Simulation summary

We ran r²SCAN on a (10-10) slab of TaNbN2 (P-62m) (10.3 Å thin film) and found that its density of states within about 0.2 eV of the Fermi level is 0.414 states/eV per atom.